At the hybrid DFT (HSE06) level, C on O's site next to W on Hf's site in monoclinic HfO2 [P21/c] (charge -2, spin 1, on the O site with 4 Hf at a mean 2.20 Å, about C1 symmetry, nucleus: Hf with 6 O at 2.08 to 2.30 Å and 1 C at 2.10 Å, 3.88 Å from the atom with the most spin) shows a Voronoi atomic spin population ρ of 0.055 electrons, a s contribution to the site's PAW-sphere spin magnetisation of 0.001 electrons, an integrated p spin density inside the atomic PAW sphere of 0.002 electrons and a d contribution to the site's PAW-sphere spin magnetisation of 0.049 electrons.
According to r2SCAN on HSE06 geometries, Hg on Si's site in 4H-SiC [P63mc] (4H polytype, charge -1, spin 1/2, on the hexagonal site of Si, about C1 symmetry, nucleus: Si with 4 C at 1.85 to 1.89 Å, 1.85 Å from the atom with the most spin) has a Voronoi atomic spin population ρ of 0.008 electrons.